Computed values

| Formula | Space group | Method | Result |
|---|---|---|---|
| KSrBO3 | No. 194 | r²SCAN shifted to the HSE06 gap | n(E ⊥ c) at 589 nm 1.64; refractive index n in the crystallographic c direction at λ = 589 nm 1.62 |
| TlCl2 | I41/a | r²SCAN+rVV10 shifted to the HSE06 gap | n(E ⊥ c) at 589 nm 2.07; refractive index n in the crystallographic c direction at λ = 589 nm 2.06 |
| YbAlPO | Pmc21 | r²SCAN shifted to the HSE06 gap | real part of the refractive index for E ∥ a at 589 nm 3.16; index of refraction for b-polarized light (589 nm) 2.75; refractive index n in the crystallographic c direction at λ = 589 nm 2.86 |
| C10H10Cl2O3 | No. 4 | r²SCAN+rVV10 shifted to the HSE06 gap | real part of the refractive index at 589 nm with the electric field 33° off the a axis 1.59; 589 nm refractive index for polarization 13° off the c-axis 1.83; index of refraction for b-polarized light (589 nm) 1.89 |
| Na2BaThF8 (sodium barium thorium fluoride) | No. 5 | r²SCAN shifted to the HSE06 gap | 589 nm refractive index for polarization 5° off the c-axis 1.46; refractive index n for 589 nm light polarised nearly normal to the b–c plane 1.47; index of refraction for b-polarized light (589 nm) 1.48 |
| CsRbTe5 | Cm | r²SCAN+rVV10 shifted to the HSE06 gap | refractive index n for 589 nm light polarised nearly normal to the b–c plane 2.09; index of refraction for b-polarized light (589 nm) 4.50; 589 nm refractive index for polarization 8° off the c-axis 4.83 |
| CaMn3Br8 (calcium manganese bromide) | No. 166 | r²SCAN+U+rVV10 shifted to the HSE06 gap | n(E ⊥ c) at 589 nm 1.96; refractive index n in the crystallographic c direction at λ = 589 nm 1.92 |
| ordered Mg0.5Zn0.5Te | No. 156 | r²SCAN shifted to the HSE06 gap with spin–orbit coupling | n(E ⊥ c) at 589 nm 2.76; refractive index n in the crystallographic c direction at λ = 589 nm 2.71 |